First-principles data

Task: estimate the a mean-field microkinetic model on optB88-vdW//rev-vdW-DF2 (worse than guessing on published processes) result for thermal ALD of NiSi on Ni/Si-terminated NiSi(111) from Ni(CH2CHCH2)Cp, then SiH4, then H2 (doses: 10 Pa for 2 s then 100 Pa for 10 s then 100 Pa for 10 s, with 5 s purges) (remark: this model missed its lab check; the model has no sink for the precursor's carbon, so any that stays limits growth; no growth of NiSi, with solid SiC favoured; that may be false, as this functional puts deposition too far uphill; a gap in growth may be false, as a full layer can jam in the model).
Answer: net Ni growth per cycle (400 °C) 0.036 atoms/nm² and net Si growth per cycle (400 °C) 0.072 atoms/nm²